According to r2SCAN, Pb4GeS5 (I4) (-1.6% biaxial strain in the (001) plane) has a strong-absorption edge at α = 10 × 10⁴ cm⁻¹ of 1.687 eV, an optical reflectivity at a wavelength of 589 nm of 44.50 %, a n(589 nm) of 4.764, an extinction coefficient at 589 nm of 1.052, a n(193 nm) of 1.064 and an extinction coefficient at 193 nm of 1.850.
According to HSE06, trigonal ZrSi$_5$CGe$_5$ (#156) has a density of electronic states g(E) within roughly 0.4 eV on either side of the Fermi level of 0.264 states/eV per atom.